Simulation summary

Q: What does r2SCAN give for CdCu2GeTeS3 (Cm, No. 8)?
A: The shear modulus is 26.9 GPa, the E is 71.5 GPa, the Poisson coefficient is 0.33, the mass density is 5.11 g/cm3, the bulk modulus under hydrostatic loading is 68.4 GPa and the universal anisotropic index is 0.90.

Task: estimate the r2SCAN result for La2Y3Au4 (P21/c).
Answer: ρλ along the worst axis 35.5 ×10⁻¹⁶ Ω m²

Q: What does r2SCAN give for Ga2CaSr2Ge2 (Immm, No. 71)?
A: The mean Bader atomic volume of strontium is 21.6 Å3, the mean Bader atomic volume of calcium is 16.0 Å3, the mean Bader atomic volume of gallium is 25.6 Å3 and the mean Bader atomic volume of germanium is 37.4 Å3.

Q: What does r2SCAN give for Pt2Ca3Ge4 (C2/m, No. 12)?
A: The theoretical E_gap with SO coupling is 0.00 eV.

Task: estimate the r2SCAN result for W3ThK2O12 (R-3m, No. 166).
Answer: energy above hull (E_hull) 93 meV/atom, cohesion energy 6.23 eV per atom, mass density 5.84 g/cm3 and DFT+SOC formation energy -2.579 eV per atom

Q: What does r2SCAN give for In2Mg2Sr (P4/nmm, No. 129)?
A: The imaginary part of the dielectric constant due to interband transitions at 3 eV is 13 and the imaginary part of the dielectric constant due to interband transitions at 5 eV is 2.8.

Task: estimate the r2SCAN result for Sc7Zr5 (Cm).
Answer: unscreened plasma frequency 2.07 eV, root-mean-square Fermi velocity 1.87 ×10⁵ m/s, ρ0 × λ 23.6 ×10⁻¹⁶ Ω m², minimum plasma frequency 1.62 eV, maximum plasma frequency 2.43 eV and resistivity–mean free path product along the best axis 18.2 ×10⁻¹⁶ Ω m²

Q: What does r²SCAN shifted to the HSE06 gap give for Bi6Ca4O13 (Amm2, No. 38)?
A: The photon energy at which the direct absorption coefficient reaches 1 μm⁻¹ is 3.21 eV, the theoretical blueshift of the absorption onset from the bandgap is 0.31 eV, the photon energy at which the direct absorption coefficient reaches 10 μm⁻¹ is 3.49 eV, the α_direct at λ = 589 nm is 0.00 per μm and the ideal solar cell efficiency for a 0.5 μm thick absorber with direct absorption only is 2.6 %.

Task: estimate the r²SCAN+rVV10 result for Ba2GaSe4 (P21/c).
Answer: elastic modulus c46 -1.4 GPa

Q: What does r²SCAN+rVV10 give for AgGaP2Se6 (Pbca)?
A: The ΔHf is -0.28 eV per atom.

Task: estimate the r2SCAN result for Cm3Os2O10 (P-1, No. 2).
Answer: net magnetisation 0.00 μB per formula unit

Q: What does r2SCAN give for Ir2Ga (C2/m)?
A: The electronic density of states N(EF) with SO coupling is 0.59 per eV per atom.

Q: What does HSE06 give for Rb2TlCd2F7 (I4/mmm)?
A: The theoretical smallest direct gap is 6.07 eV, the theoretical E_gap with SO coupling is 5.63 eV and the theoretical lowest direct bandgap including spin-orbit interaction is 5.83 eV.

Q: What does HSE06 give for ThB12H12 (Cc)?
A: The theoretical band-gap energy is 0.93 eV.

Task: estimate the r2SCAN result for Au3Ag2Pd (Fddd, No. 70).
Answer: density of states at the Fermi energy 0.26 per eV per atom

Q: What does r2SCAN give for InAu3La2 (Fmmm, No. 69)?
A: The shortest Au–In bond length is 2.75 Å and the shortest La–Au bond length is 3.32 Å.